Al4GaAgS8 [P-42m]; r2SCAN meta-GGA; root-mean-square displacement of silver along the c axis at 298 K: 0.118 Å; rms displacement of Ag perpendicular to c at 298 K: 0.173 Å; root-mean-square displacement of gallium along the c axis at 298 K: 0.092 Å; rms displacement of Ga perpendicular to c at 298 K: 0.097 Å; root-mean-square displacement of aluminum along the c axis at 298 K: 0.103 Å; rms displacement of Al perpendicular to c at 298 K: 0.093 Å
RbH2PO2 [Pnma]; r2SCAN meta-GGA; root-mean-square displacement of rubidium atoms along a at 298 K: 0.180 Å; root-mean-square displacement of rubidium atoms along b at 298 K: 0.162 Å; root-mean-square displacement of rubidium along the c axis at 298 K: 0.191 Å; root-mean-square displacement of hydrogen atoms along a at 298 K: 0.347 Å; root-mean-square displacement of hydrogen atoms along b at 298 K: 0.294 Å; root-mean-square displacement of hydrogen along the c axis at 298 K: 0.301 Å
Ag2SO4 [I-42m]; r2SCAN meta-GGA; root-mean-square displacement of silver along the c axis at 298 K: 0.197 Å; rms displacement of Ag perpendicular to c at 298 K: 0.144 Å; root-mean-square displacement of sulfur along the c axis at 298 K: 0.169 Å; rms displacement of S perpendicular to c at 298 K: 0.120 Å; root-mean-square displacement of oxygen along the c axis at 298 K: 0.228 Å; rms displacement of O perpendicular to c at 298 K: 0.165 Å
Sr2Li3C6O6N6F [P63/m]; r2SCAN meta-GGA; root-mean-square displacement of lithium along the c axis at 298 K: 0.131 Å; rms displacement of Li perpendicular to c at 298 K: 0.118 Å; root-mean-square displacement of strontium along the c axis at 298 K: 0.094 Å; rms displacement of Sr perpendicular to c at 298 K: 0.097 Å; root-mean-square displacement of carbon along the c axis at 298 K: 0.092 Å; rms displacement of C perpendicular to c at 298 K: 0.080 Å
Cu3Cs4F10 [C2]; r2SCAN meta-GGA; root-mean-square displacement of fluorine atoms along a at 298 K: 0.134 Å; root-mean-square displacement of fluorine atoms along b at 298 K: 0.144 Å; root-mean-square displacement of fluorine along the c axis at 298 K: 0.151 Å
anticotunnite Cs2Se; r2SCAN+rVV10; root-mean-square displacement of cesium atoms along a at 298 K: 0.210 Å; root-mean-square displacement of cesium atoms along b at 298 K: 0.190 Å; root-mean-square displacement of cesium along the c axis at 298 K: 0.182 Å; root-mean-square displacement of selenium atoms along a at 298 K: 0.202 Å; root-mean-square displacement of selenium atoms along b at 298 K: 0.174 Å; root-mean-square displacement of selenium along the c axis at 298 K: 0.172 Å
Rb3KTl4Cl8 [R-3m]; r2SCAN+rVV10; root-mean-square displacement of chlorine along the c axis at 298 K: 0.183 Å; rms displacement of Cl perpendicular to c at 298 K: 0.189 Å
Sr3YB3O9 [R-3]; r2SCAN meta-GGA; root-mean-square displacement of strontium along the c axis at 298 K: 0.089 Å; rms displacement of Sr perpendicular to c at 298 K: 0.095 Å; root-mean-square displacement of yttrium along the c axis at 298 K: 0.074 Å; rms displacement of Y perpendicular to c at 298 K: 0.076 Å; root-mean-square displacement of boron along the c axis at 298 K: 0.082 Å; rms displacement of B perpendicular to c at 298 K: 0.083 Å
AgCuIn2Se4 [I-4]; r2SCAN+rVV10; root-mean-square displacement of selenium along the c axis at 298 K: 0.125 Å; rms displacement of Se perpendicular to c at 298 K: 0.120 Å
parakeldyshite (ZrNa2Si2O7) [P-1]; r2SCAN meta-GGA; root-mean-square displacement of silicon atoms along a at 298 K: 0.067 Å; root-mean-square displacement of silicon atoms along b at 298 K: 0.068 Å; root-mean-square displacement of silicon along the c axis at 298 K: 0.069 Å; root-mean-square displacement of oxygen atoms along a at 298 K: 0.098 Å; root-mean-square displacement of oxygen atoms along b at 298 K: 0.094 Å; root-mean-square displacement of oxygen along the c axis at 298 K: 0.096 Å
orthorhombic CoTmO3; r2SCAN+U; root-mean-square displacement of thulium atoms along a at 298 K: 0.055 Å; root-mean-square displacement of thulium atoms along b at 298 K: 0.060 Å; root-mean-square displacement of thulium along the c axis at 298 K: 0.061 Å; root-mean-square displacement of cobalt atoms along a at 298 K: 0.049 Å; root-mean-square displacement of cobalt atoms along b at 298 K: 0.048 Å; root-mean-square displacement of cobalt along the c axis at 298 K: 0.050 Å
BiGeSbO6 [P-31c]; r2SCAN meta-GGA; root-mean-square displacement of oxygen along the c axis at 298 K: 0.084 Å; rms displacement of O perpendicular to c at 298 K: 0.077 Å
In2AuCuTe4 [I-4]; r2SCAN+rVV10; root-mean-square displacement of copper along the c axis at 298 K: 0.143 Å; rms displacement of Cu perpendicular to c at 298 K: 0.147 Å; root-mean-square displacement of gold along the c axis at 298 K: 0.175 Å; rms displacement of Au perpendicular to c at 298 K: 0.194 Å; root-mean-square displacement of indium along the c axis at 298 K: 0.127 Å; rms displacement of In perpendicular to c at 298 K: 0.128 Å
GeSe2O6 [P21/c]; r2SCAN meta-GGA; root-mean-square displacement of germanium atoms along a at 298 K: 0.066 Å; root-mean-square displacement of germanium atoms along b at 298 K: 0.083 Å; root-mean-square displacement of germanium along the c axis at 298 K: 0.075 Å; root-mean-square displacement of selenium atoms along a at 298 K: 0.076 Å; root-mean-square displacement of selenium atoms along b at 298 K: 0.088 Å; root-mean-square displacement of selenium along the c axis at 298 K: 0.081 Å
BaMg2 [P63/mmc]; r2SCAN meta-GGA; root-mean-square displacement of barium along the c axis at 298 K: 0.139 Å; rms displacement of Ba perpendicular to c at 298 K: 0.136 Å; root-mean-square displacement of magnesium along the c axis at 298 K: 0.130 Å; rms displacement of Mg perpendicular to c at 298 K: 0.145 Å
MnSiO3 [P21/c]; r2SCAN+U; root-mean-square displacement of oxygen atoms along a at 298 K: 0.084 Å; root-mean-square displacement of oxygen atoms along b at 298 K: 0.100 Å; root-mean-square displacement of oxygen along the c axis at 298 K: 0.086 Å
Sr3TeO6 [P21/c]; r2SCAN meta-GGA; root-mean-square displacement of oxygen atoms along a at 298 K: 0.100 Å; root-mean-square displacement of oxygen atoms along b at 298 K: 0.099 Å; root-mean-square displacement of oxygen along the c axis at 298 K: 0.103 Å
Nd2TeS2 [P-3m1]; r2SCAN+rVV10; root-mean-square displacement of neodymium along the c axis at 298 K: 0.095 Å; rms displacement of Nd perpendicular to c at 298 K: 0.097 Å; root-mean-square displacement of tellurium along the c axis at 298 K: 0.089 Å; rms displacement of Te perpendicular to c at 298 K: 0.102 Å; root-mean-square displacement of sulfur along the c axis at 298 K: 0.096 Å; rms displacement of S perpendicular to c at 298 K: 0.099 Å
Ba5TeS4 [C2/m]; r2SCAN+rVV10; root-mean-square displacement of barium atoms along a at 298 K: 0.103 Å; root-mean-square displacement of barium atoms along b at 298 K: 0.101 Å; root-mean-square displacement of barium along the c axis at 298 K: 0.103 Å; root-mean-square displacement of tellurium atoms along a at 298 K: 0.103 Å; root-mean-square displacement of tellurium atoms along b at 298 K: 0.104 Å; root-mean-square displacement of tellurium along the c axis at 298 K: 0.100 Å
VAg3SeS3 [R3m]; r2SCAN+rVV10; root-mean-square displacement of silver along the c axis at 298 K: 0.199 Å; rms displacement of Ag perpendicular to c at 298 K: 0.195 Å; root-mean-square displacement of vanadium along the c axis at 298 K: 0.122 Å; rms displacement of V perpendicular to c at 298 K: 0.119 Å; root-mean-square displacement of selenium along the c axis at 298 K: 0.139 Å; rms displacement of Se perpendicular to c at 298 K: 0.170 Å
Gd3La13O24 [C2]; r2SCAN meta-GGA; root-mean-square displacement of lanthanum atoms along a at 298 K: 0.072 Å; root-mean-square displacement of lanthanum atoms along b at 298 K: 0.072 Å; root-mean-square displacement of lanthanum along the c axis at 298 K: 0.071 Å; root-mean-square displacement of gadolinium atoms along a at 298 K: 0.068 Å; root-mean-square displacement of gadolinium atoms along b at 298 K: 0.067 Å; root-mean-square displacement of gadolinium along the c axis at 298 K: 0.069 Å
Mg3Rb4H10 [Cmce]; r2SCAN meta-GGA; root-mean-square displacement of hydrogen atoms along a at 298 K: 0.181 Å; root-mean-square displacement of hydrogen atoms along b at 298 K: 0.178 Å; root-mean-square displacement of hydrogen along the c axis at 298 K: 0.189 Å
AlSc3N2 [P63/mmc]; r2SCAN meta-GGA; root-mean-square displacement of scandium along the c axis at 298 K: 0.062 Å; rms displacement of Sc perpendicular to c at 298 K: 0.059 Å; root-mean-square displacement of aluminum along the c axis at 298 K: 0.069 Å; rms displacement of Al perpendicular to c at 298 K: 0.132 Å; root-mean-square displacement of nitrogen along the c axis at 298 K: 0.068 Å; rms displacement of N perpendicular to c at 298 K: 0.063 Å
Mg2SnSiN4 [I-42m]; r2SCAN meta-GGA; root-mean-square displacement of nitrogen along the c axis at 298 K: 0.065 Å; rms displacement of N perpendicular to c at 298 K: 0.067 Å